Calculated properties

Calculations on intermetallic SrAg₂Al (R-3m) with r2SCAN meta-GGA yield a perceptual lightness L* of 81, a CIE a* of 7, a yellowness (b*) of 2 and a C* (CIELAB color) of 7.
Calculations on intermetallic Y₂Pd₂Sn (Cmmm) with r2SCAN meta-GGA yield a perceptual lightness L* of 75, a CIE a* of 3, a yellowness (b*) of 0.00 and a C* (CIELAB color) of 3.
With r2SCAN meta-GGA, we obtain for intermetallic GdYAgIn (F-43m) a perceptual lightness L* of 75, a CIE a* of 1, a yellowness (b*) of -3 and a C* (CIELAB color) of 4.
With r2SCAN meta-GGA, we obtain for Y3Mg9Ag2 (Immm) a perceptual lightness L* of 80, a CIE a* of 1, a yellowness (b*) of 0.00 and a C* (CIELAB color) of 1.
Calculations on ordered Sr₀.₅Ca₀.₅RuGe (P4mm) with r2SCAN meta-GGA yield a perceptual lightness L* of 71, a CIE a* of 2, a yellowness (b*) of 4 and a C* (CIELAB color) of 5.
With r2SCAN meta-GGA, we obtain for the scandium hafnium zirconium nitride Sc₃HfZr₄N₈ (R-3m) a perceptual lightness L* of 91, a CIE a* of -15, a yellowness (b*) of 79 and a C* (CIELAB color) of 80.
Calculations on intermetallic Ni₂Zn₃ (P4/mmm) with r2SCAN meta-GGA yield a perceptual lightness L* of 81, a CIE a* of -1, a yellowness (b*) of 14 and a C* (CIELAB color) of 14.
With r2SCAN meta-GGA, we obtain for Ag₄S₂F (Cmcm) a perceptual lightness L* of 48, a CIE a* of 1, a yellowness (b*) of -11 and a C* (CIELAB color) of 11.
Calculations on intermetallic Ta₂Pd₉Ag (P4/mmm) with r2SCAN meta-GGA yield a perceptual lightness L* of 83, a CIE a* of -1, a yellowness (b*) of 2 and a C* (CIELAB color) of 2.
Calculations on intermetallic Ta₂Ni₃Pd₄ (C2/m) with r2SCAN meta-GGA yield a perceptual lightness L* of 80, a CIE a* of -1, a yellowness (b*) of -1 and a C* (CIELAB color) of 1.
Calculations on La2RhGe (Amm2) with r2SCAN meta-GGA yield a perceptual lightness L* of 77, a CIE a* of -2, a yellowness (b*) of 4 and a C* (CIELAB color) of 4.
Calculations on intermetallic Sc₂ZnAl₅ (Pbam) with r2SCAN meta-GGA yield a perceptual lightness L* of 83, a CIE a* of -3, a yellowness (b*) of 0.00 and a C* (CIELAB color) of 3.
With r2SCAN meta-GGA, we obtain for intermetallic LaPt₂Al₃ (C2/m) a perceptual lightness L* of 77, a CIE a* of 5, a yellowness (b*) of 8 and a C* (CIELAB color) of 10.
Calculations on intermetallic RhPt₃Al₄ (R3) with r2SCAN meta-GGA yield a perceptual lightness L* of 75, a CIE a* of 1, a yellowness (b*) of 8 and a C* (CIELAB color) of 8.
With r2SCAN meta-GGA, we obtain for intermetallic LaNiRhGa₂ (P4/nmm) a perceptual lightness L* of 80, a CIE a* of -2, a yellowness (b*) of 4 and a C* (CIELAB color) of 5.
Calculations on MgZr2Se4 (P2/m) with r2SCAN meta-GGA yield a perceptual lightness L* of 63, a CIE a* of -12, a yellowness (b*) of 11 and a C* (CIELAB color) of 16.
Calculations on intermetallic LaPd₉Zn₃ (C2/m) with r2SCAN meta-GGA yield a perceptual lightness L* of 78, a CIE a* of 1, a yellowness (b*) of 0.00 and a C* (CIELAB color) of 1.
With r2SCAN+rVV10, we obtain for the sodium copper gold telluride Na₂CuAuTe₂ (P-6m2) a perceptual lightness L* of 59, a CIE a* of 2, a yellowness (b*) of -7 and a C* (CIELAB color) of 7.
Calculations on intermetallic ScMgCu₂Ga₂ (P-3m1) with r2SCAN meta-GGA yield a perceptual lightness L* of 75, a CIE a* of 6, a yellowness (b*) of 2 and a C* (CIELAB color) of 6.
With r2SCAN meta-GGA, we obtain for intermetallic Mg₂Sn₅ (Pmmn) a perceptual lightness L* of 91, a CIE a* of 1, a yellowness (b*) of 0.00 and a C* (CIELAB color) of 1.
With r2SCAN meta-GGA, we obtain for cubic YSn₃ a perceptual lightness L* of 88, a CIE a* of -1, a yellowness (b*) of 2 and a C* (CIELAB color) of 2.
With r2SCAN meta-GGA, we obtain for the calcium molybdenum selenide CaMo₆Se₈ (R-3) a perceptual lightness L* of 71, a CIE a* of -6, a yellowness (b*) of 3 and a C* (CIELAB color) of 6.
Calculations on intermetallic MgRh₂Ga₄ (P4₂/mnm) with r2SCAN meta-GGA yield a perceptual lightness L* of 74, a CIE a* of 0.00, a yellowness (b*) of -5 and a C* (CIELAB color) of 5.
With r2SCAN+rVV10, we obtain for the manganese vanadium sulfide MnVS₄ (P2/m) a perceptual lightness L* of 68, a CIE a* of -2, a yellowness (b*) of 0.00 and a C* (CIELAB color) of 2.
With r2SCAN meta-GGA, we obtain for intermetallic Pd₃AuSn (C2/c) a perceptual lightness L* of 79, a CIE a* of 0.00, a yellowness (b*) of 8 and a C* (CIELAB color) of 8.
Calculations on the barium gold bismuth antimonide Ba₂Au₄BiSb₃ (P-4m2) with r2SCAN+rVV10 yield a perceptual lightness L* of 76, a CIE a* of 0.00, a yellowness (b*) of 1 and a C* (CIELAB color) of 1.
Calculations on intermetallic Ca₂Ni₄GaSn₃ (P-4m2) with r2SCAN meta-GGA yield a perceptual lightness L* of 80, a CIE a* of 1, a yellowness (b*) of 14 and a C* (CIELAB color) of 14.
Calculations on the nickel gallium sulfide NiGaS₂ (R3m) with r2SCAN meta-GGA yield a perceptual lightness L* of 57, a CIE a* of 1, a yellowness (b*) of 0.00 and a C* (CIELAB color) of 1.
With r2SCAN meta-GGA, we obtain for intermetallic Au₄Zn₂Sn₃ (C2/m) a perceptual lightness L* of 89, a CIE a* of 1, a yellowness (b*) of 0.00 and a C* (CIELAB color) of 1.
With r2SCAN+rVV10, we obtain for La₄AgSe₂S (P2/m) a perceptual lightness L* of 58, a CIE a* of 31, a yellowness (b*) of 2 and a C* (CIELAB color) of 31.
With r2SCAN+rVV10, we obtain for BaGa2As (Cm) a perceptual lightness L* of 74, a CIE a* of 0.00, a yellowness (b*) of 0.00 and a C* (CIELAB color) of 1.
Calculations on CoSeI (Pmmn) with r2SCAN+rVV10 yield a perceptual lightness L* of 68, a CIE a* of 2, a yellowness (b*) of 5 and a C* (CIELAB color) of 5.